Task: estimate the r²SCAN on HSE06 geometries result for La on Zr's site next to Sc on Zr's site in monoclinic ZrO2 (space group P21/c) (charge -1, spin 1/2, about C1 symmetry, nucleus: Zr with 7 O at 2.02 to 2.37 Å, 2.09 Å from the atom with the most spin) (remark: this charge is never the stable one).
Answer: ⁹¹Zr quadrupole coupling constant C<sub>Q</sub> -43.5 MHz and atomic spin population (Voronoi partitioning) -0.016 electrons

Task: estimate the HSE06 ΔSCF on r²SCAN geometries result for a Zn atom (neighbours O at 1.95, 1.96, 2.02 and 2.05 Å; nearest metal Zn at 3.10 Å) in amorphous indium-zinc oxide (5:1 In:Zn) (quenched, defect-free, sample ID 7) (remark: not checked against measurements; a learned potential made the glass).
Answer: Zn 2p binding energy relative to the average for zinc in the defect-free film 0.01 eV

Q: What does rev-vdW-DF2 give for the band of the symmetric N-C stretch of CH3 bonded to N (mixed with the bend of OH bonded to two Al; rock of CH3 bonded to N; one mode per cell) at the reacting site before the step O-H* + O-SiMe2(NMe2)* → (O)2SiMe2* + HNMe2 (earlier: SiMe2(NMe2)2 binds at O-H and loses NMe2 as HNMe2) on hydroxylated α-Al2O3(0001), with 15.3 bridging OH per nm² (1.4 nm² cell)?
A: The mean bond length ⟨r⟩ of the stretching bonds is 1.461 Å.

Task: estimate the HISS result for a threefold-coordinated C adatom atop a second-layer C, bonded to three Si and carrying a dangling bond, near the SiO<sub>2</sub>/4H-SiC interface on the polar faces (0.5 Å into the amorphous SiO2 from interface 1, the Si face, (0001), of 4H-SiC against SiO2, total charge +1, reaction: among the atoms of C-H + H in a bond of the channel, a step that breaks C-H, Si-C and Si-H and forms C-Si and C-H) (remark: one path at one site in one model; the same calculation in HSE06 missed its lab check).
Answer: reaction energy, ΔE -2.62 eV

Task: estimate the rev-vdW-DF2 result for Sb-substituted Mo(100) (one host atom replaced in the top layer).
Answer: Sb height above the topmost atoms of the clean surface 0.41 Å, off-center displacement of Sb 0.47 Å, shortest Sb–Mo distance 2.93 Å, Bader charge on Sb -0.37 e and maximum displacement of the host atoms 0.24 Å

Q: What does PBEsol on HSE06 geometries give for a complex of nitrogen replacing oxygen and silver replacing zinc in wurtzite ZnO (space group P6<sub>3</sub>mc) (Q = 0, S = 1, ~C1) (remark: the ground state is unsure)?
A: The total spin-up minus spin-down population of the Ag atoms is 0.43 electrons, the total spin-up minus spin-down population of the N atoms is 0.77 electrons, the total spin-up minus spin-down population of the O atoms is 0.59 electrons and the total spin-up minus spin-down population of the Zn atoms is 0.21 electrons.

Task: estimate the DFT (PBEsol) result for Ru on the Si site at the (101) twin boundary in MnP-type NiSi (1.01 nm² per solute atom) (remark: not checked against measurements; may depend strongly on the coverage; the fracture surfaces are metastable).
Answer: Rice-Wang strengthening energy per solute atom (positive = strengthening, negative = embrittling), solute in its most stable site on either fracture surface -0.94 eV

Task: estimate the DFT (r2SCAN) result for the recoil ejection of SiF from the surface of Cl-capped Si(111) (one Cl per first-layer Si) functionalized with 0.9 F per nm² by displacement of Cl (SiF with 3 Si-Si bonds to the surface given a translational kick straight out along the normal, its Si starting 2.07 Å under the highest atom, in a 1.15 nm² cell at 0 K) (remark: this method missed its lab check on differences between elements' cohesive energies).
Answer: single-point removal energy of neutral SiF with no geometry optimization 6.19 eV

Q: What does ωB97X-D3(BJ) give for the activated complex of the gas-phase reaction in which SiHCl<sub>3</sub> silylates GaF<sub>3</sub> to yield Ga(SiCl<sub>3</sub>)F<sub>2</sub> and HF (singlet-state reaction)?
A: The bond-forming H···F distance is 1.17 Å and the Mayer bond index for the forming H-F bond is 0.42.

Task: estimate the RPBE result for a lone Hf adatom at a square-microfaceted A step on Ru(0001) (remark: the same calculation in r2SCAN+rVV10 missed its lab check on metal adatoms).
Answer: adsorption energy at the step foot, relative to the free atom (negative = bound) -7.412 eV

Q: What does rev-vdW-DF2 give for SiCl2CH3* dissociation to SiClCH3* and Cl* on Mo/Si-terminated t-MoSi2(110) (remark: this method missed its lab check)?
A: The reaction barrier measured from the adsorbed reactant is 0.10 eV.

Q: What does DFT (r2SCAN) give for polar orthorhombic (Pca21) ZrO2 with La on 9.38% of the cation sites and V on 9.38% of the cation sites (stress-free, one quasi-random Zr26La3V3O64 cell) (remark: the polar phase is strongly distorted)?
A: The one third of the trace of the static dielectric tensor at fixed strain is 36.0, the ε<sub>a</sub> at fixed strain (static, long axis) is 24.2, the ε<sub>22</sub>^S (static) is 36.1 and the polar-axis (c) static dielectric constant, strain-clamped is 47.9.

Task: estimate the DFT (r2SCAN) result for N on O's site in HfO2 (space group Pca21) (charge +2, at a 3-fold site of O, C1 symmetry, atom: the defect's N, with 1 O and 2 Hf as neighbours).
Answer: on-site force constant along the stiffest axis (all other atoms fixed) 29.8 eV/Å², middle eigenvalue of the on-site force-constant matrix with all other atoms held fixed 22.8 eV/Å² and self-force constant along the softest principal axis with the rest of the lattice frozen 6.06 eV/Å²

Task: estimate the rev-vdW-DF2 result for tert-butylacetylene dicobalt hexacarbonyl on bare W(110) (intact molecule, surface coverage 0.67 nm^-2) (remark: partly dissociated, with a bond stretched by over 18%).
Answer: minimum Co-W distance between adsorbate Co and surface W 2.52 Å

Task: estimate the ωB97M-V//ωB97X-D3(BJ) result for the gas-phase ligand exchange SiH3N(CH3)2 + SnCl4 → SiH2ClN(CH3)2 + SnHCl3.
Answer: Eckart tunnelling correction κ for the highest-energy TS at 100 °C 1, Eckart tunnelling correction κ for the highest-energy TS at 200 °C 1, Eckart tunnelling correction κ for the highest-energy TS at 300 °C 1 and Eckart tunnelling correction κ for the highest-energy TS at 400 °C 1

Task: estimate the r²SCAN+rVV10//rev-vdW-DF2 result for the reaction Si<sub>2</sub>H<sub>6</sub>* → 2 SiH<sub>3</sub>* on Si-terminated TaSi<sub>2</sub>(10-12) precovered with 6.5 I per nm² (A = 1.53 nm²) (remark: not checked against measurements; the surface itself rearranges; an adsorbed state may be short-lived; the layer rearranges into a higher form than its reference, and a lower one may exist; the search may have missed a lower arrangement of the layer).
Answer: energy of reaction with all species adsorbed separately 1.37 eV